Simulation summary

According to LAK on r2SCAN geometries, an O atom (bonded to 1 In, 1 Ga and 2 Zn; 3.99 Å from the defect) at interstitial H (charge +1; as a hydroxyl; nearest metals Ga at 2.4 Å, In at 2.6 Å, Zn at 2.8 Å, Ga at 3.2 Å and Zn at 3.3 Å) in low-density non-crystalline InGaZnO4 (mass density 4.75 g/cm³) (remark: such values missed their lab check; a learned potential made the glass) has a quadrupole coupling C_Q of ¹⁷O of 1.74 MHz.